First-principles data

* BaAgSn [P4/nmm, #129], (100) surface, d_slab = 7.3 Å: BEEF-vdW (remark: doubtful: it includes the strain energy of another functional's geometry) surface formation energy 0.57 J m⁻²
* UCuO4 [P2_1/c, #14], (010) surface, d_slab = 9.9 Å: PBEsol surface formation energy 0.91 J m⁻²
* Fe3Pt2Ni [P4/mmm, #123], (101) surface, d_slab = 10.3 Å: r2SCAN surface formation energy 2.17 J m⁻²
* VW [P4/nmm, #129], (100) surface, d_slab = 9.2 Å: PET-OMAD-S (machine-learned potential) surface formation energy 3.51 J m⁻²
* Co4Ni3 [P6_3/m, #176], (0001) surface, d_slab = 5.9 Å: PBEsol surface formation energy 2.44 J m⁻²
* Pt6AuCu5 [Immm], (001) surface, 11.6 Å film: PBEsol surface formation energy 2.18 J m⁻²
* Pb4SSe3 [C2/m], (010) surface, 6.4 Å film: PET-MAD-S 1.6 (machine-learned potential) surface formation energy 0.52 J m⁻²
* ordered Mg0.8Zn0.2Y [P4/mmm, #123], (110) surface, d_slab = 10.3 Å: HSE12 (remark: doubtful: it includes the strain energy of another functional's geometry) surface formation energy 1.09 J m⁻²
* AgOF [C2/m, #12], (010) surface, d_slab = 9.6 Å: HSE06 (remark: doubtful: it includes the strain energy of another functional's geometry) surface formation energy 0.03 J m⁻²
* YTaO4 [I4_1md, #109], (110) surface, d_slab = 7.3 Å: MACE-MPA-0 (machine-learned potential) surface formation energy 0.85 J m⁻²
* Ti2RuNiSb2 [I-42d, #122], (110) surface, d_slab = 6.3 Å: r2SCAN+rVV10 surface formation energy 1.96 J m⁻²
* CsK2At3 [P-3m1], (10-10) surface, 18.1 Å film: PBEsol surface formation energy 0.24 J m⁻²